## BrINa₄O (#107)
DFT (r2SCAN) results
mean electron mass: 0.33 electron masses